First-principles data

## intermetallic Sc<sub>2</sub>Ag<sub>3</sub>Ga<sub>2</sub> (C2/m), Si substitutional on Ga, 1 in 8
r2SCAN results
density of electronic states g(E) within roughly 0.4 eV on either side of the Fermi level: 0.497 states/eV per atom

## cesium thallium arsenide Cs<sub>2</sub>TlAs (P2<sub>1</sub>/m)
SCAN results
remark: doubtful: the gap is so narrow that the bands may be inverted
CBM effective mass: 0.68 mₑ

## intermetallic Pd<sub>3</sub>Ag (Cmmm)
HSEsol results
density of electronic states g(E) within roughly 0.4 eV on either side of the Fermi level: 0.692 states/eV per atom

## Zr<sub>4</sub>GeSi (P4/mcc)
PET-OMat-S (machine-learned potential) results
remark: without LO-TO splitting
maximum zone-center phonon frequency (no LO-TO splitting): 327 cm-1

## YGaSe2 (R3m)
HSE06 results
theoretical band gap: 0.28 eV

## A15 V3Sn (Pm-3n), Re substituting for V, 1 in 24
HSE06 results
density of electronic states g(E) within roughly 0.4 eV on either side of the Fermi level: 0.749 states/eV per atom

## TiTa2NbMo4 (R-3m), (11-20) surface, 9.0 Å film
PBEsol results
WF: 4.62 eV

## Nb<sub>4</sub>GaC<sub>2</sub>P(11-20) surface (P-6m2), 8.0 Å film
r2SCAN results
density of electronic states g(E) within roughly 0.2 eV on either side of the Fermi level: 0.597 states/eV per atom